We ran DFT-LDA on a 2D sheet of Sn3VSSe7 (Pm) (1L) and found that its density of states N(E) averaged over approximately EF ± 0.2 eV is 0.301 states/eV per atom, its spin polarization near the Fermi level is 60.85 % and its largest single-site spin moment (m_max) is 0.972 Bohr magnetons. We ran r2SCAN+rVV10 on La6NO5 (010) (C2/m) (16.3-Å-thick slab) and found that its surface formation energy is 1.5 J/m^2. We ran DFT (PBEsol) on C_As in Sr3As2 (P-3m1) (site fraction 1/12) and found that its total spin magnetic moment of the cell is 1.002 Bohr magnetons and its largest single-site spin moment (m_max) is 0.333 Bohr magnetons. When Sc2Y3SiTe5 (C2/m) is calculated with DFT (PBEsol), the volume per atom is 28 Å³ per atom. When Mo_Ge in LT-PtTiGe (site fraction 1/8) is calculated with r2SCAN meta-GGA, the total spin magnetic moment of the cell is 2 Bohr magnetons and the largest single-site spin moment (m_max) is 1.176 Bohr magnetons. When Sn3Ge4Se2Te5 (Cm) is calculated with PET-OMat-S (machine-learned potential) (remark: doubtful: the cell is unstable against strain in DFT), the Hill shear modulus is 16.19 GPa, the Hill-averaged Young's modulus is 41.15 GPa and the ν_VRH is 0.271. We ran HSE06 hybrid DFT on Co substituting for Fe in Fe2NiB2 (P4/mbm) (1 in 16) (remark: doubtful: it includes the strain energy of another functional's geometry) and found that its substitution energy E_sub is -0.1 eV. When the (0001) surface of Ti6Sn2O (P-3m1) (4.7 Å film) is calculated with HSE06 hybrid DFT, the theoretical energy band gap is 0.0 eV. When SnSiGe2 (P1) is calculated with HSE03, the theoretical largest spacing between adjacent energy levels near the Fermi level is 0.522 eV and the theoretical E_gap (HOMO-LUMO) is 0.522 eV. When In substituting for Zn in Sc2Rh4ZnSn (R-3m) (1 in 4) is calculated with N12, the density of states N(E) averaged over approximately EF ± 0.4 eV is 0.443 states/eV per atom. When Ti2SiGe3 (C222) is calculated with r2SCAN+rVV10, the density of states N(E) averaged over approximately EF ± 0.4 eV is 0.363 states/eV per atom. We ran r2SCAN+D3(BJ) on Bi4Se7S (Cm) and found that its volume per atom is 27 Å³ per atom. When O_i⁰ in Ag2LaO4 (I41/a) (periodic cell with 28 atoms) is calculated with DFT (PBEsol), the density of states N(E) averaged over approximately EF ± 0.4 eV is 0.410 states/eV per atom. We ran vdW-DF-cx on a thin film exposing the (001) face of In4RuLa (≈15-Å-thick layer with the outermost In substituted by Sn, indices in the ordered crystal's lattice basis) and found that its E_vac − EF is 3.4 eV. We ran HSE06 hybrid DFT on Ga5CrTi6 (001) (Immm) (12.0-Å-thick slab) and found that its density of states N(E) averaged over approximately EF ± 0.2 eV is 0.757 states/eV per atom. When Co2ZrY2 (100) (Immm) (5.6-Å-thick slab) is calculated with DFT (PBEsol), the E_vac − EF is 3.4 eV. We ran r2SCAN meta-GGA on Ta substituting for Ir in D019 WIr3 (P63/mmc) (1 in 18) and found that its density of states N(E) averaged over approximately EF ± 0.4 eV is 0.570 states/eV per atom. We ran SevenNet-0 (machine-learned potential) on V_Zr⁰ in ZrY3O (Pm-3m) (40-site supercell, all Δμ = 0 relative to the elemental phases) and found that its formation energy E_f is -0.5 eV. When Pt10NiPd (Cm) is calculated with PBEsol+DMFT, the largest long-lived d-shell local moment in the paramagnetic state is 0.609 Bohr magnetons, the largest unscreened (instantaneous) d-shell local moment is 1.064 Bohr magnetons and the quasiparticle mass renormalisation is 1.174. When S_F in LiF2H (R-3m) (site fraction 1/16) is calculated with WC, the total spin magnetic moment of the cell is 1 Bohr magnetons and the largest single-site spin moment (m_max) is 0.461 Bohr magnetons. We ran r2SCAN meta-GGA on Sc_Al⁰ (site 3 of 4) in Al4ScN5 (Cm) (50-site supercell, all Δμ = 0 relative to the elemental phases) and found that its formation energy E_f is -0.1 eV. We ran r2SCAN meta-GGA on AgYLaMg (110) (P4mm) (10.6-Å-thick slab) and found that its density of states N(E) averaged over approximately EF ± 0.2 eV is 0.988 states/eV per atom. We ran r2SCAN meta-GGA on Bi_Sb in Pd2SbTe3 (P-3) (site fraction 1/6) and found that its substitution energy E_sub is 0.0 eV. We ran r2SCAN meta-GGA on Rh2Ge (100) (Pnma) (5.4-Å-thick slab) and found that its surface formation energy is 1.8 J/m^2. When Ge substituting for As in YFe4As2 (P42/mnm) (1 in 8) is calculated with r2SCAN meta-GGA, the substitution energy E_sub is 0.6 eV. We ran BEEF-vdW on Fe_Ti⁰ in Al3FeTi3Si2 (P31m) (27-site supercell, all Δμ = 0 relative to the elemental phases) (remark: doubtful: it includes the strain energy of another functional's geometry) and found that its formation energy E_f is 1.5 eV. When V_Pt⁰ (next to 2 Ge and 10 Pt) in Pt7Ge (Fm-3m) (periodic cell with 32 atoms) is calculated with DFT (PBEsol), the density of states N(E) averaged over approximately EF ± 0.4 eV is 0.921 states/eV per atom. We ran DFT-LDA on the (100) surface of WSnF5 (C2/c) (8.4 Å film) and found that its E_vac − EF is 4.3 eV. We ran BEEF-vdW on AlAu2Hf (10-10) (P63/mmc) (7.6-Å-thick slab) and found that its E_vac − EF is 4.5 eV. When Lu5ScAl2N (I4mm) is calculated with HSE06 hybrid DFT, the theoretical energy band gap is 0.0 eV. When Sb substituting for As (site 2 of 2) in Y8GeAs4S3 (R-3m) (1 in 8) is calculated with DFT (PBEsol), the density of states N(E) averaged over approximately EF ± 0.4 eV is 0.249 states/eV per atom. We ran HSE06 hybrid DFT on Al2Mo2Ti (100) (P4/mbm) (13.5-Å-thick slab) and found that its E_vac − EF is 4.2 eV.